## ordered WS0.5Se1.5, atomically thin sheet, uniaxially strained in-plane by -0.8%, normal to a shortest lattice vector
GFN1-xTB (tight binding) results
remark: doubtful
CBM effective mass: 0.47 m_e